Calculated properties

compound; symmetry; case; theory; quadrupole splitting (Ir) [mm/s]
Ba2IrZn3Sn4; P-4m2; 193Ir Mössbauer spectrum; DFT-r2SCAN; 0.03